DFT results

crystal & symmetry & case & method & result \\
\hline
Ta$_{2}$W$_{2}$TiC$_{5}$ & I4/mmm & (110)-oriented surface, 8.8 Å slab & PET-MAD-S 1.6 (machine-learned potential) & surface formation energy 1.12 J m⁻² \\
tetragonal SiS2 & I-42d & (110) surface, 13.3 Å film & PBE & EA 4.29 eV \\
TiCrSb$_{2}$ & P$\bar{3}$m1 & (11$\bar{2}$0)-oriented surface, 6.1 Å slab & PET-OMat-S (machine-learned potential) & surface formation energy 1.15 J m⁻² \\
LiCu2Cd & P63/mmc & - & PET-MAD-S 1.6 (machine-learned potential) & formation energy from the elements -0.01 eV/atom \\